First-principles data

formula & symmetry & method & mean atomic volume [Å³/atom] \\
\hline
ZrNI & P21/m & DFT (LDA) & 22.6 \\